DFT-LDA predicts that Al3As2Sb (space group I-4m2) has a hole mass (harmonic mean over directions) of 0.213 m_e, a shear modulus (Hill average) of 36.65 GPa, a Young's modulus (Hill average) of 93.30 GPa, an elastic constant C11 of 125.3 GPa and an elastic constant C12 of 29.13 GPa.

DFT (PBE) predicts that Li3As (lithium arsenide) (space group P6_3/mmc) (on the lattice of Li3P) has a hole mass (harmonic mean over directions) of 0.525 m_e.

GLLB-SC gives antifluorite lithium telluride (+2.4% uniaxial strain along [111]) a hole mass (harmonic mean over directions) of 0.531 m_e.

DFT-LDA gives scheelite strontium tungstate (space group I4_1/a) (remark: doubtful) a hole mass (harmonic mean over directions) of 2.268 m_e.

r2SCAN meta-GGA gives double perovskite barium magnesium tungstate (remark: doubtful) a hole mass (harmonic mean over directions) of 1.693 m_e.

DFT-LDA gives rock-salt barium telluride (+1.5% uniaxial strain along [110], other dimensions held) a hole mass (harmonic mean over directions) of 0.338 m_e, an energy relative to the unstrained cell of 1.730 meV/atom and a uniaxial stress, positive in tension of 0.893 GPa.

GLLB-SC predicts that ZnTe (zinc telluride) (+3% uniaxial strain along [111]) has a hole mass (harmonic mean over directions) of 0.215 m_e. In the lab, unstrained ZnTe (zincblende, F-43m) shows a hole mass of 0.65 m_e (300 K).

DFT (PBE) gives AgNCO (space group R3m) a hole mass (harmonic mean over directions) of 1.371 m_e.

PBE+D3(BJ) gives GaP (gallium phosphide) (-1.2% biaxial strain in the (001) plane) a hole mass (harmonic mean over directions) of 0.210 m_e, an energy relative to the unstrained cell of 2.659 meV/atom and a mean in-plane stress, positive in tension of -1.681 GPa. Experiment gives unstrained GaP (F-43m) a hole mass of 0.67 m_e (300 K).

GFN1-xTB (tight binding) gives GeSi3 (space group P3m1) (+1.6% biaxial strain in the (0001) plane) a hole mass (harmonic mean over directions) of 0.310 m_e, an energy relative to the unstrained cell of 6.043 meV/atom and a mean in-plane stress, positive in tension of 2.611 GPa.

DFT-LDA predicts that C (carbon) (space group Fd-3m) (+2% biaxial strain in the (001) plane, other dimensions held) has a hole mass (harmonic mean over directions) of 0.335 m_e, an energy relative to the unstrained cell of 16.12 meV/atom and a mean in-plane stress, positive in tension of 23.06 GPa. In experiments on C (diamond, Fd-3m), the hole mass is 1.1 m_e (single crystal, 1e+16 carriers per cm³, 300 K, type IIb, p-type, optical).

rVV10 gives B2NP (space group I-42d) (+1% biaxial strain in the (110) plane) a hole mass (harmonic mean over directions) of 0.705 m_e.

DFT (PBE) predicts that rock-salt cesium bromide (space group Fm-3m) (remark: doubtful) has a hole mass (harmonic mean over directions) of 1.667 m_e.

r2SCAN meta-GGA predicts that rock-salt lead selenide (+1.2% uniaxial strain along [001]) has a hole mass (harmonic mean over directions) of 0.134 m_e, an energy relative to the unstrained cell of 1.554 meV/atom and a uniaxial stress, positive in tension of 1.401 GPa. Experiment gives unstrained PbSe (Fm-3m) a hole mass of 0.34 m_e (300 K).

DFT-LDA predicts that aluminum gallium nitride (Al2GaN3) (space group I4/mmm) (on the lattice of Sc2GaN3) has a hole mass (harmonic mean over directions) of 0.747 m_e.

DFT-LDA gives wurtzite magnesium oxide a hole mass (harmonic mean over directions) of 0.957 m_e.